Computed values

| formula | case | method | Br–Zn nearest-neighbour bond length for charge -1 [Å] | distance of the Br atom from the lattice site, charge -1 [Å] |
|---|---|---|---|---|
| cubic ZnTe | Br_{Te} center | r2SCAN+rVV10 | 2.51 | 0.78 |